DFT results

Calculations on aluminum- and niobium-codoped HfO₂, space group Pbcn (No. 60), cation-site fractions 3.12% Al and 3.12% Nb (no applied stress, one SQS realization with cell contents Hf₃₀AlNbO₆₄) with r²SCAN+rVV10 yield a volume per cation site of 36.01 Å³.
Calculations on a Si(Al) center in gallium aluminum nitride GaAl₇N₈ [Cm, No. 8] (atomically ordered alloy, substitution at the 4b Wyckoff site, 4 neighbouring N atoms, average site–N distance 1.89 Å) with DD-RSH-CAM (remark: a further charge may be stable; this method missed its lab check) yield a highest stable charge of 1 e and a lowest stable charge of 0.00 e.
Calculations on the capture of a free electron by vapor-phase MoCl₄(OH) with dissociation to MoCl₄⁻ + OH with PBE0-D3(BJ)//ωB97X-D3(BJ) (remark: not checked against measurements) yield a thermochemical threshold energy at 0 K of -0.26 eV.
With transition-state theory on optB88-vdW//r²SCAN+rVV10, we obtain for the reaction Ru(dmpd)2 → C14H21Ru* + H* (by C-H scission; Ru(dmpd)2 = bis(2,4-dimethylpentadienyl)ruthenium) at a full inhibitor layer of butanethiol (bound by BuSH → C4H9S* + ½ H2; 5.7 per nm²) on Ru(0001) (clean surface) (at a gas pressure of 10 Pa, in a 1.57 nm² simulation cell) (remark: not checked against measurements; a surface atom is drawn up, over an unknown barrier; from a constrained structure, not a true saddle; the final products' energy is unknown; with estimated vibrations) a log10 of the net rate per site in s⁻¹, ignoring competing reactions (150 °C) of -64.3, a log10 of the net rate per site in s⁻¹, ignoring competing reactions (250 °C) of -52.6 and a log10 of the net rate per site in s⁻¹, ignoring competing reactions (350 °C) of -44.5.
Calculations on an O atom (bonded to 2 Ga and 1 Zn; 2.64 Å from the defect) at an O vacancy holding one H (charge -1; as H on metal; the missing O was bonded to 2 In and 1 Ga; nearest metals Ga at 1.5 Å, In at 1.8 Å, In at 2.3 Å, Zn at 3.1 Å and Zn at 3.2 Å) in amorphous InGaZnO4 (cooled at 3 K/ps) with r2SCAN (remark: such values missed their lab check; a learned potential made the glass; it may ionize in a larger cell; metals trap two of the electrons, and in HSE06 such forms are almost never as stable as charge +1) yield a quadrupole coupling C_Q of ¹⁷O of 5.39 MHz and a field-gradient asymmetry η of 0.27.
Calculations on the reaction Ru(PhEt)(Et-chd) → Ru(PhEt)* + Et-chd (with further changes of bonds; Ru(PhEt)(Et-chd) = (1-ethyl-1,4-cyclohexadiene)(ethylbenzene)ruthenium) on a-SiO₂ with a surface OH coverage of 4.1 per nm² (cell footprint 1.45 nm²) with r²SCAN+rVV10 (remark: one patch of a glass that a learned potential made; other bonds change too; the slab has a lower form) yield a length of the new Ru-O bond in the product of 1.97 Å.
Calculations on rutile TiO2 ((111) film strained 25% of the way to the lattice of WO2, space group C2/c, the ideal rutile cell's axes a ≤ b, single domain at 0 K and fixed strain) with r²SCAN+rVV10 with PBEsol's Born charges and ε∞ (remark: this method missed its lab check; undoped rutile TiO2 comes out much too soft) yield a mean static permittivity of 215, a static permittivity normal to the film of 235, a static permittivity along a of 160, a static permittivity along b of 160 and a static permittivity along c of 327.
Calculations on the aqueous cleavage of the Si-N bond of Si(NH2)3-NHSi(OH)3 (a cluster model of silicon nitride) by H3PO4 (3 further explicit waters, etchant at 1 mol/L, associative path) with ωB97M-V/SMD//B3LYP-D4 (remark: this method missed its lab check; probably overstates the barrier, as another protonated group would leave first; ωB97M-V's Si-N barriers are far below those from measured etch rates) yield a Gibbs energy barrier at 25 °C (largest rise from the reactants or any minimum reached first) of 56.4 kJ/mol and a log10 of the Eyring rate per bond in s⁻¹ (25 °C, 1 mol/L of etchant) of 2.9.